Calculated properties

With r2SCAN+U, we obtain for FeO₄Pb (space group P2/c, No. 13) a shortest Fe–O distance of 1.85 Å and a shortest Pb–O distance of 2.14 Å. Calculations on MgGa8 (space group I4/mmm) with r2SCAN yield a Ga–Ga nearest-neighbor distance of 2.86 Å and a shortest Mg–Ga distance of 2.94 Å. Calculations on C₁₀H₁₆N₄O₉Pb (space group P1̄, No. 2) with r2SCAN+rVV10 yield a shortest H–O distance of 0.97 Å, a shortest H–C distance of 1.08 Å, a shortest C–O distance of 1.25 Å, a shortest N–C distance of 1.33 Å, a N–N nearest-neighbor distance of 1.33 Å and a C–C nearest-neighbor distance of 1.38 Å. Calculations on BaHfOS₂ (space group P4/mmm, No. 123) with r2SCAN yield a shortest Hf–O distance of 2.03 Å, a shortest Hf–S distance of 2.56 Å and a shortest Ba–S distance of 3.27 Å. Calculations on AlGa₂Mg₂ (space group P4/mbm, No. 127) with r2SCAN yield a Ga–Ga nearest-neighbor distance of 2.53 Å, a shortest Ga–Al distance of 2.62 Å and a shortest Mg–Ga distance of 2.80 Å. With r2SCAN, we obtain for BaGa₂Ge₂Sr₂ (space group Immm, No. 71) a Ga–Ga nearest-neighbor distance of 2.50 Å, a shortest Ga–Ge distance of 2.57 Å, a shortest Sr–Ga distance of 3.34 Å and a shortest Ba–Ga distance of 3.50 Å. Calculations on La₃N₂Sn (space group Pmmn, No. 59) with r2SCAN+rVV10 yield a shortest La–N distance of 2.36 Å and a shortest La–Sn distance of 3.35 Å. Calculations on CrFe (space group Cmme, No. 67) with r2SCAN yield a Cr–Cr nearest-neighbor distance of 2.44 Å and a Fe–Fe nearest-neighbor distance of 2.44 Å. With r2SCAN+rVV10, we obtain for H₈N₄TeZn (space group P2₁, No. 4) a shortest N–H distance of 1.02 Å, a shortest Zn–N distance of 2.07 Å and a shortest Zn–Te distance of 2.57 Å. Calculations on BPZr₃ (space group Cmcm, No. 63) with r2SCAN yield a shortest Zr–B distance of 2.35 Å and a shortest Zr–P distance of 2.69 Å. With r2SCAN+rVV10, we obtain for As₃La₆P₂Se (space group C2/m, No. 12) a shortest La–P distance of 3.01 Å, a shortest La–As distance of 3.02 Å and a shortest La–Se distance of 3.10 Å. Calculations on Ag₂F₈InSr (space group P1̄, No. 2) with r2SCAN yield a shortest In–F distance of 2.10 Å, a shortest Ag–F distance of 2.20 Å and a shortest Sr–F distance of 2.45 Å. With r2SCAN, we obtain for Au₂Ca₆S (space group P2₁/c, No. 14) a shortest Ca–S distance of 2.74 Å and a shortest Ca–Au distance of 2.99 Å. With r2SCAN, we obtain for AgF₇Ru (space group P2₁/c, No. 14) a shortest Ru–F distance of 1.83 Å and a shortest Ag–F distance of 2.03 Å. With r2SCAN, we obtain for BiMg₂Pd₈ (space group C2/m, No. 12) a shortest Mg–Pd distance of 2.69 Å, a Pd–Pd nearest-neighbor distance of 2.72 Å and a shortest Pd–Bi distance of 2.75 Å. Calculations on F₂Fr (space group I4/mmm, No. 139) with r2SCAN yield a F–F nearest-neighbor distance of 1.97 Å and a shortest Fr–F distance of 3.01 Å. With r2SCAN+U, we obtain for Co₃F₅O (space group Cm, No. 8) a shortest Co–O distance of 1.73 Å and a shortest Co–F distance of 1.97 Å. Calculations on FeOTe (space group Cmmm, No. 65) with r2SCAN yield a shortest Fe–O distance of 1.93 Å and a shortest Fe–Te distance of 2.93 Å. Calculations on As₂NaS₃ (space group Cm, No. 8) with r2SCAN+rVV10 yield a shortest As–S distance of 2.16 Å and a shortest Na–S distance of 2.72 Å. With r2SCAN+rVV10, we obtain for AtCl₂Cs (space group R3̄m, No. 166) a shortest At–Cl distance of 2.63 Å and a shortest Cs–Cl distance of 3.63 Å. With r2SCAN, we obtain for CaCu₄Ga₈ (space group I4/mmm, No. 139) a shortest Cu–Ga distance of 2.56 Å and a shortest Ca–Ga distance of 3.04 Å. Calculations on C₃FS₄Sc₈ (space group R3̄m, No. 166) with r2SCAN yield a shortest Sc–C distance of 2.31 Å, a shortest Sc–F distance of 2.47 Å and a shortest Sc–S distance of 2.51 Å. With r2SCAN+rVV10, we obtain for C₅H₅Br₂N (space group Pca2₁, No. 29) a shortest H–N distance of 1.06 Å, a shortest C–H distance of 1.08 Å, a shortest C–N distance of 1.34 Å, a shortest C–Br distance of 1.88 Å and a shortest H–Br distance of 2.10 Å. Calculations on Mg₂NiPd (space group P4/mmm, No. 123) with r2SCAN yield a shortest Mg–Ni distance of 2.68 Å and a shortest Mg–Pd distance of 2.68 Å. With r2SCAN, we obtain for BaIn₃MgRh (space group Pmma, No. 51) a shortest Mg–Rh distance of 2.60 Å, a shortest Rh–In distance of 2.81 Å and a shortest Ba–Rh distance of 3.32 Å. With r2SCAN, we obtain for CuMg3O4 (space group Pm-3m) a shortest Cu–O distance of 2.10 Å and a shortest Mg–O distance of 2.10 Å. Calculations on C₆H₆Br₃N (space group P2₁/m, No. 11) with r2SCAN+rVV10 yield a shortest H–N distance of 1.03 Å, a shortest C–H distance of 1.08 Å, a C–C nearest-neighbor distance of 1.39 Å, a shortest C–Br distance of 1.89 Å and a shortest H–Br distance of 2.18 Å. Calculations on MnFeAs4 (space group P2/m) with r2SCAN yield a shortest Fe–As distance of 2.37 Å and a shortest Mn–As distance of 2.48 Å. With r2SCAN, we obtain for In₅Pt₃Sr₂ (space group Cmc2₁, No. 36) a shortest Pt–In distance of 2.74 Å and a shortest Sr–Pt distance of 2.97 Å. Calculations on Cu₂F₂Na₂O₇P₂ (space group C2/c, No. 15) with r2SCAN+U yield a shortest P–O distance of 1.49 Å, a shortest Cu–F distance of 1.88 Å and a shortest Na–F distance of 2.25 Å. Calculations on CuGaSn (space group F-43m) with r2SCAN yield a shortest Cu–Ga distance of 2.64 Å and a shortest Cu–Sn distance of 2.64 Å. With r2SCAN, we obtain for IrO₁₆Rh₃Sr₈ (space group I4̄, No. 82) a shortest Ir–O distance of 1.96 Å, a shortest Rh–O distance of 1.97 Å and a shortest Sr–O distance of 2.44 Å.